Calculated properties

Compound & Symmetry & Theory & Remark & Energy of mixing from CuCdSn2O6 and CuCdHf2O6 in the R3 structure [meV/atom] \\
\hline
CuCdHfSnO6 & R3 & DFT-PBE & doubtful: it includes the strain energy of another functional's geometry & 15.77 \\